amorphous Si3N4 with 4.3 NH2 and 4.3 NH per nm², Br atom (bonded to Si of the surface; accepting an H bond from N) of reacted HfBr4 (split into Br3Hf (on N) and Br (on Si)), coverage 0.86 per nm²
functional: r2SCAN+rVV10
remark: one small patch, and a learned potential made the glass; the surface is metastable, as it has a lower form; other products may be lower
d(Br–Si_surf): 2.26 angstrom
H···acceptor distance of the hydrogen bond accepted from N: 2.71 angstrom
vertical offset Δz from the highest non-H atom of the pre-adsorption surface: 0.6 angstrom

α-quartz SiO2, vacant Si site paired with H at an interstitial site (Va_Si–H_i), charge -2, spin 1/2, about C1 symmetry, nucleus: Si with 4 O at 1.60 to 1.68 Å, 3.86 Å from the atom with the most spin
functional: DD-PBE0 on HSE06 geometries
remark: the isotropic part lacks core polarization
isotropic hyperfine interaction with the ²⁹Si nucleus: -1.94 MHz
anisotropic ²⁹Si hyperfine constant b (A∥ = a + 2b): -0.52 MHz

amorphous indium gallium zinc oxide with an atomic ratio of In:Ga:Zn = 4:2:3, O atom (bonded to 2 Ga and 1 Zn at 1.81 to 1.95 Å), quenched sample no. 1, free of defects
functional: r2SCAN with semicore states
remark: such values missed their lab check; a learned potential made the glass
¹⁷O C_Q: 4.29 MHz

monoanion [CrF(OH)3(H2O)2]⁻ in water solution, octahedral coordination, spin quartet
functional: ωB97M-V/SMD//B3LYP-D4 with no outer waters
E_HOMO: -9.037 eV
energy of the lowest unoccupied molecular orbital (which may be diffuse): 0.738 eV
gas-to-solution transfer energy (continuum solvent model): -386.1 kJ/mol
molecular dipole moment referenced to the center of mass: 6.37 D

zinc-blende InP (F-43m), Na on In's site, in its lowest form at each charge
functional: DD-r2SCAN
(2-/1-) thermodynamic transition level above the valence band edge: 0.56 eV
∂(ε(-1/-2) − E_VBM)/∂P: -3 meV/GPa
d(EC − ET)/dp, -1/-2 level: 91 meV/GPa

monoclinic Ga2O3, substitutional Te impurity at the O site (Te_O), O sublattice position coordinated by 3 Ga atoms, mean separation 1.91 Å, total spin magnetization 1 μB (charge state +1), 0 μB (charge state 0)
functional: DD-r2SCAN
remark: one charge is never the lowest (negative U); such values missed their lab check
ΔE_rel at q = +1, initial geometry q = 0: 1.01 eV
S (q = +1, from the q = 0 geometry): 39
ħω_eff, charge state q = +1, along the +1/0 configuration coordinate: 20 meV
ΔE_rel at q = 0, initial geometry q = +1: 1.11 eV
S (q = 0, from the q = +1 geometry): 40
ħω_eff, charge state q = 0, along the +1/0 configuration coordinate: 22 meV

decomposition of adsorbed AlI to Al and I adatoms over aluminum-terminated Al3Ta(110)
functional: harmonic transition-state theory on RPBE//rev-vdW-DF2
remark: the saddle has no imaginary mode on a rigid slab
log10 of the backward rate constant in site⁻¹ s⁻¹ at 300 °C and unit coverages: 8.1
log10 of the reaction probability per incident gas molecule at 300 °C: 0.0

overlayer of SiCl on Si-terminated HfSi(210) (b < c < a setting), supercell area of 1.07 nm²
functional: rev-vdW-DF2
remark: not checked against measurements; at best metastable in rev-vdW-DF2
mean formation energy per adsorbate at 1.9 per nm², referenced to SiH4(g), HCl(g) and H2(g): -1.54 eV
mean formation energy per adsorbate at 2.8 per nm², referenced to SiH4(g), HCl(g) and H2(g): -1.48 eV